[HSE06] Σ41 (443)[1-10] symmetric tilt grain boundary in diamond-cubic Si (remark: from thin grains and few k-points, so it can be tenths of an eV off; the cell has a built-in field): calculated band gap = 1.19 eV, highest occupied level relative to the bulk valence band maximum = -0.06 eV, lowest empty level relative to the bulk conduction band minimum = 0.00 eV